Simulation summary

Formula & Symmetry & Functional & Vibrational free energy at 50 K [meV atom⁻¹] & Vibrational free energy at 100 K [meV atom⁻¹] & Vibrational free energy at 200 K [meV atom⁻¹] & Vibrational free energy at 298 K [meV atom⁻¹] & Vibrational free energy at 600 K [meV atom⁻¹] & Vibrational free energy at 1000 K [meV atom⁻¹] \\
\hline
KAlH4P4O14 & P-1 & r²SCAN+rVV10 & 131 & 130 & 123 & 112 & 51 & -77 \\
BiCuOSe (bismuth copper oxyselenide) & P4/nmm & r2SCAN meta-GGA & 30 & 24 & 0.0 & -34 & -181 & -436 \\
Cu$_4$TiSe$_4$ & I$\bar{4}$2m & r2SCAN meta-GGA & 29 & 24 & 3 & -29 & -170 & -417 \\
WMo$_3$Se$_2$S$_6$ & P$\bar{6}$m2 & r²SCAN+rVV10 & 50 & 48 & 37 & 18 & -82 & -272 \\
SrYCuSe$_2$S & Cmcm & r2SCAN meta-GGA & 26 & 22 & 0.0 & -33 & -178 & -430 \\
Mg2SnSiN4 & I-42m & r2SCAN meta-GGA & 86 & 85 & 80 & 69 & 3 & -137 \\
LaSbO$_4$ (lanthanum orthoantimonate) & P2$_1$/c & r2SCAN meta-GGA & 64 & 62 & 51 & 33 & -59 & -237 \\
Ag$_2$As$_2$O$_7$ & Fd$\bar{3}$m & r2SCAN meta-GGA & 67 & 66 & 57 & 41 & -43 & -210 \\
BaGa2Ge2O8 & P21/c & r2SCAN meta-GGA & 70 & 68 & 57 & 38 & -53 & -229 \\
ScCu4In & F-43m & r2SCAN meta-GGA & 29 & 26 & 7 & -23 & -157 & -395 \\
Zr3GeO8 & I-42m & r2SCAN meta-GGA & 73 & 72 & 65 & 51 & -27 & -185 \\
CuF$_3$ (copper(III) fluoride) & P6$_3$22 & r2SCAN meta-GGA & 59 & 58 & 49 & 33 & -55 & -229 \\
EuCuSF & P4/nmm & r2SCAN meta-GGA & 31 & 27 & 6 & -25 & -163 & -404 \\
Mn$_2$GeSe$_4$ & I$\bar{4}$2m & r²SCAN+rVV10 & 28 & 23 & 0.0 & -34 & -180 & -433 \\
Ti$_5$Al$_2$C$_3$ & R$\bar{3}$m & r2SCAN meta-GGA & 69 & 69 & 62 & 48 & -29 & -188 \\
Sn3Se2S2 & C2/m & r²SCAN+rVV10 & 24 & 18 & -7 & -43 & -199 & -464 \\
thorium brannerite (ThTi$_2$O$_6$) & - & r2SCAN meta-GGA & 67 & 65 & 56 & 39 & -48 & -218 \\
Y$_3$GaO$_6$ & Cmc2$_1$ & r2SCAN meta-GGA & 63 & 61 & 53 & 36 & -50 & -222 \\
Sr3MgPtO6 & R-3c & r2SCAN meta-GGA & 57 & 55 & 44 & 25 & -70 & -254 \\
Sr$_2$In$_2$O$_5$ & C2/m & r2SCAN meta-GGA & 51 & 49 & 37 & 16 & -87 & -280 \\
Mg$_6$GaO$_8$ & Fm$\bar{3}$m & r2SCAN meta-GGA & 69 & 69 & 64 & 52 & -21 & -173 \\
CaMnSnO$_4$ & Imma & r²SCAN+U & 60 & 59 & 49 & 32 & -58 & -235 \\
TaCoSr4O8 & Cmmm & r²SCAN+U & 58 & 57 & 46 & 27 & -69 & -252 \\
orthorhombic KCdF3 & Pnma & r2SCAN meta-GGA & 35 & 31 & 12 & -18 & -150 & -384 \\